First-principles data

Crystal; Case; Method; Remark; Minimum segregation energy over all sites, relative to the most stable bulk Mo site (negative if bound) [eV]
Sc-decorated Σ3 (112)[1-10] coherent twin boundary of bcc Mo; 1.37 solute atoms per nm²; RPBE; "the same calculation in r2SCAN missed its lab check; the solute's site lies off the boundary plane"; 0.01